DFT results

## Ca$_{3}$Ni$_{2}$Ge$_{8}$ in Cmmm
r²SCAN results
reflectivity at 450 nm: 57 %
reflectivity at 550 nm: 56 %
reflectivity at 633 nm: 58 %
reflectivity at 650 nm: 58 %